First-principles data

DFT (PBE) run on MoB4 (molybdenum tetraboride) [Immm] (remark: doubtful: it includes the strain energy of another functional's geometry) finished: formation enthalpy = -0.16 eV atom⁻¹
MACE-MPA-0 (machine-learned potential) run on Ba2TiRuO6 [P4/mmm] finished: formation enthalpy = -2.55 eV atom⁻¹
MACE-MPA-0 (machine-learned potential) run on GeSc2Te4 [I-4m2] finished: formation enthalpy = -0.83 eV atom⁻¹
DFT (PBE) run on alpha-quartz silica [P3221] finished: formation enthalpy = -2.69 eV atom⁻¹; vs experiment: formation enthalpy -910.94 kJ/mol (alpha quartz)